Calculated properties

SrVF6 (space group R-3m), spins alternating (0001) planes; DFT-r2SCAN; highest spin magnetic moment among all atomic sites 0.962 μ_B